Computed values

Q: What does r2SCAN+rVV10 give for a surface Co atom (bonded to 7 Si, and to Al of the adsorbate; 0.6 Å below the adsorbate-free surface's top heavy atom) beside intact adsorbed AlMeCl2 on CoSi2(111) without adsorbates, its outer trilayer consisting of one Co plane between two Si planes (0.91 nm⁻² coverage) (remark: at best metastable, as a reacted form is lower)?
A: The smallest bonded Co–Si distance is 2.25 Å, the longest Co–Si bond is 2.36 Å and the bond length between surface Co and adsorbate Al is 2.40 Å.